{"compound": "ZnF2(110) surface", "system": "ligand transfer F* + SiCl(CH3)3 → Cl* + SiF(CH3)3, which hands Cl to a top Zn atom (originally bonded to 5 F), 1.65 nm^2 surface supercell", "method": "r²SCAN+rVV10", "q_TS(Zn) of the reacting atom (Bader) [e]": 1.47, "q_TS(F) of the reacting atom (Bader) [e]": -0.81, "q_TS(Si) of the reacting atom (Bader) [e]": 2.89, "q_TS(Cl) of the reacting atom (Bader) [e]": -0.66}